Calculated properties

Within DFT (PBEsol), a neutral Co-on-Al antisite in Mn2IrRhCo2Al2 in P-4m2 (32-atom cell) is found to have a mean outward shift of the defect site's first shell of neighbours of -0.030 Å and a largest shift of a host atom of 0.073 Å.